First-principles data

According to GGA-PBEsol, MAX-phase Zr$_{2}$GaC has a formation energy of -0.81 eV/atom.

According to OFR2, Pb$_{3}$C (Cmme, No. 67) has a calculated band gap of 0.00 eV.

According to DFT-LDA, HfTiNbSn (P4mm) has a density of states within about 0.2 eV of the Fermi level of 0.695 states/eV per atom and a mean Fermi velocity of 3.758 10⁵ m/s.

At the GGA-PBEsol level, Sb7O5F11 (C2) (remark: doubtful) shows an electron effective mass of 1.22 m_e.

At the rev-vdW-DF2 level, SnPt$_{2}$S$_{3}$Se$_{3}$ (Cm, No. 8) shows a formation energy of -0.44 eV/atom.

According to SevenNet-l3i5 (machine-learned potential), In$_{6}$AlP$_{3}$As$_{4}$ (R3m, No. 160) (at 3 GPa) has a volume of 21.1 Å³/atom.

According to HSE, Mg$_{4}$La$_{4}$BiAs$_{3}$O$_{2}$ (Amm2, No. 38) (on the lattice of Mg4La4BiSb3O2) has a calculated band gap of 0.00 eV.

According to BEEF-vdW, Pd$_{3}$CuSn$_{2}$Sb$_{6}$ (R$\bar{3}$, No. 148) has a density of states within about 0.4 eV of the Fermi level of 0.520 states/eV per atom.

According to r²SCAN, MoZrSeTe$_{3}$ (P3m1, No. 156) (+2.25% shear strain between [11-20] and [0001]) has a density of states within about 0.4 eV of the Fermi level of 0.269 states/eV per atom.

At the GGA-PBEsol level, CoPt$_{2}$ (I4/mmm, No. 139) (-1% biaxial strain in the (001) plane) shows a lattice constant a of 2.665 Å, a lattice constant c of 11.41 Å, a density of 18.41 g/cm³, a mean distance to the nearest neighbour of 2.601 Å, a shortest distance from Co to its first shell of neighbours of 2.601 Å and a longest distance from Co to its first shell of neighbours of 2.665 Å.

According to rev-vdW-DF2, Sc$_{2}$Rh$_{4}$PbAl (P4/mmm, No. 123) has a formation energy of -0.81 eV/atom.

According to EAM (force field), Co2PdPtFe8 (C2/m) has a bulk modulus of 193 GPa.

At the sX-LDA level, Ga$_{4}$NP$_{2}$As (P3m1, No. 156) shows a calculated band gap of 0.00 eV.

At the HSE level, LuTi3C3 (Cc) (remark: doubtful: it includes the strain energy of another functional's geometry) shows a formation energy of -0.60 eV/atom.

At the GGA-PBEsol level, SbB4N5 (I-4) (remark: doubtful: the cell is unstable against strain in DFT) shows an elastic constant C11 of -491.1 GPa, an elastic constant C12 of 1116 GPa, an elastic constant C13 of 189.5 GPa, an elastic constant C33 of 461.8 GPa and an elastic constant C44 of 34.74 GPa.

According to HISS, Au$_{9}$CuAg$_{2}$ (Cmmm, No. 65) (at 4 GPa) has a calculated band gap of 0.00 eV.